Simulation summary

Task: estimate the Boltzmann equation in r2SCAN result for Al2GeMgN4 in I-42m (temperature: 500).
Answer: mean lattice thermal conductivity at 500 K by the Boltzmann equation in r2SCAN 48.76 W/(m K), lattice thermal conductivity in its worst direction at 500 K by the Boltzmann equation in r2SCAN 47.50 W/(m K), ratio of the best direction's lattice thermal conductivity to the worst's at 500 K by the Boltzmann equation in r2SCAN 1.04, mean width of the phonons, as a share of their frequency, at 500 K by the Boltzmann equation in r2SCAN 0.50 % and share of the lattice thermal conductivity that is tunnelling between modes at 500 K by the Boltzmann equation in r2SCAN 0.56 %